A random mixed crystal of SrGe0.75Si0.25O3 (space group C2/c) was studied in r²SCAN, where its mean nearest-neighbour Si–O distance equals 1.64 Å and its mean nearest-neighbour Ge–O distance equals 1.76 Å.
A random mixed crystal of Ba0.257Pb0.743Te (space group Fm-3m) was studied in r2SCAN+rVV10, where its mean nearest-neighbour Pb–Te distance equals 3.29 Å and its mean nearest-neighbour Ba–Te distance equals 3.42 Å.
Within r²SCAN, a random mixed crystal of Gd1.25Sc0.75O3 (space group Ia-3) is found to have a mean nearest-neighbour Sc–O distance of 2.17 Å and a mean nearest-neighbour Gd–O distance of 2.30 Å.
Within r²SCAN, a random mixed crystal of Cr0.062Mg0.938O (space group Fm-3m) is found to have a mean nearest-neighbour Mg–O distance of 2.11 Å and a mean nearest-neighbour Cr–O distance of 2.15 Å.
Within r²SCAN, a random alloy of BaIr0.25Rh0.75In2 (space group Cmcm) is found to have a mean nearest-neighbour Ba–Ir distance of 3.10 Å, a mean nearest-neighbour Ba–Rh distance of 3.06 Å, a mean nearest-neighbour Ir–In distance of 2.80 Å and a mean nearest-neighbour Rh–In distance of 2.80 Å.
A random mixed crystal of WSe1.767Te0.233 (space group P6_3/mmc) was studied in r2SCAN+rVV10, where its mean nearest-neighbour W–Te distance equals 2.71 Å and its mean nearest-neighbour W–Se distance equals 2.53 Å.
Within r2SCAN+rVV10, a random mixed crystal of Zr0.257Hf0.743S2 (space group P-3m1) is found to have a mean nearest-neighbour Hf–S distance of 2.54 Å and a mean nearest-neighbour Zr–S distance of 2.56 Å.
Within r2SCAN+U, a random mixed crystal of Mg0.5Co0.5CrO4 (space group Cmcm) is found to have a mean nearest-neighbour Co–O distance of 2.08 Å and a mean nearest-neighbour Mg–O distance of 2.09 Å.
Within r2SCAN+rVV10, a random alloy of ZnSnSb0.75As1.25 (space group I-42d) is found to have a mean nearest-neighbour Zn–Sb distance of 2.61 Å, a mean nearest-neighbour Zn–As distance of 2.47 Å, a mean nearest-neighbour Sn–Sb distance of 2.79 Å and a mean nearest-neighbour Sn–As distance of 2.64 Å.
Within r²SCAN, a random alloy of YPd0.476Ni0.524Al (space group P-62m) is found to have a mean nearest-neighbour Y–Pd distance of 2.94 Å, a mean nearest-neighbour Y–Ni distance of 2.88 Å, a mean nearest-neighbour Pd–Al distance of 2.71 Å and a mean nearest-neighbour Ni–Al distance of 2.64 Å.
A random mixed crystal of Mg2Ge0.943C0.057 (space group Fm-3m) was studied in r²SCAN, where its mean nearest-neighbour Mg–Ge distance equals 2.75 Å and its mean nearest-neighbour Mg–C distance equals 2.57 Å.
A random alloy of IrAl0.233Sc0.767 (space group Pm-3m) was studied in r²SCAN, where its mean nearest-neighbour Ir–Al distance equals 2.70 Å and its mean nearest-neighbour Ir–Sc distance equals 2.75 Å.
Within r²SCAN, a random mixed crystal of Cr0.25Fe0.75 (space group Im-3m) (remark: One of its two starts of the spins gave no result, and may have been far lower, so its energies are only upper limits) is found to have a mean nearest-neighbour Fe–Fe distance of 2.48 Å, a mean nearest-neighbour Fe–Cr distance of 2.51 Å and a mean nearest-neighbour Cr–Cr distance of 2.47 Å.
A random mixed crystal of Mn0.75Cd0.25Se (space group F-43m) was studied in r2SCAN+rVV10, where its mean nearest-neighbour Cd–Se distance equals 2.63 Å and its mean nearest-neighbour Mn–Se distance equals 2.52 Å.
A random mixed crystal of Zn0.886Cd0.114Se (space group P6_3mc) was studied in r2SCAN+rVV10, where its mean nearest-neighbour Cd–Se distance equals 2.61 Å and its mean nearest-neighbour Zn–Se distance equals 2.45 Å.
Within r²SCAN, a random mixed crystal of Y0.733La0.267Ir3B2 (space group P6/mmm) is found to have a mean nearest-neighbour La–La distance of 3.10 Å, a mean nearest-neighbour La–Y distance of 3.13 Å, a mean nearest-neighbour La–Ir distance of 3.18 Å, a mean nearest-neighbour La–B distance of 3.16 Å, a mean nearest-neighbour Y–Y distance of 3.12 Å and a mean nearest-neighbour Y–Ir distance of 3.14 Å.
A random alloy of Cu2Cd0.875Zn0.125GeS4 (space group Pmn21) was studied in r²SCAN, where its mean nearest-neighbour Cd–S distance equals 2.54 Å and its mean nearest-neighbour Zn–S distance equals 2.38 Å.
Within r2SCAN+U, a random alloy of Sr2Co0.75Ca0.25WO6 (space group P-1) is found to have a mean nearest-neighbour Co–O distance of 2.11 Å and a mean nearest-neighbour Ca–O distance of 2.24 Å.
Within r²SCAN, a random alloy of Ge0.633Sn0.367 (space group Fd-3m) is found to have a mean nearest-neighbour Ge–Ge distance of 2.50 Å, a mean nearest-neighbour Ge–Sn distance of 2.65 Å and a mean nearest-neighbour Sn–Sn distance of 2.78 Å.
Within r²SCAN, a random mixed crystal of Cu1.125Ag1.875PS4 (space group Pmn2_1) is found to have a mean nearest-neighbour Ag–S distance of 2.55 Å and a mean nearest-neighbour Cu–S distance of 2.32 Å.
Within r²SCAN, a random mixed crystal of CuGaSe0.5S1.5 (space group I-42d) is found to have a mean nearest-neighbour Cu–S distance of 2.29 Å, a mean nearest-neighbour Cu–Se distance of 2.42 Å, a mean nearest-neighbour Ga–S distance of 2.30 Å and a mean nearest-neighbour Ga–Se distance of 2.40 Å.
A random mixed crystal of Zn0.114Cd0.886Te (space group F-43m) was studied in r2SCAN+rVV10, where its mean nearest-neighbour Cd–Te distance equals 2.82 Å and its mean nearest-neighbour Zn–Te distance equals 2.66 Å.
A random mixed crystal of CdGe0.5Sn0.5As2 (space group I-42d) was studied in r2SCAN+rVV10, where its mean nearest-neighbour Sn–As distance equals 2.60 Å and its mean nearest-neighbour Ge–As distance equals 2.45 Å.
Within r²SCAN, a random mixed crystal of Nd0.524La0.476AlO3 (space group Pm-3m) is found to have a mean nearest-neighbour La–O distance of 2.68 Å and a mean nearest-neighbour Nd–O distance of 2.66 Å.
A random mixed crystal of MnGa0.25Al0.75 (space group P4/mmm) was studied in r²SCAN, where its mean nearest-neighbour Mn–Al distance equals 2.67 Å, its mean nearest-neighbour Mn–Ga distance equals 2.67 Å, its mean nearest-neighbour Al–Al distance equals 2.77 Å, its mean nearest-neighbour Al–Ga distance equals 2.78 Å and its mean nearest-neighbour Ga–Ga distance equals 2.82 Å.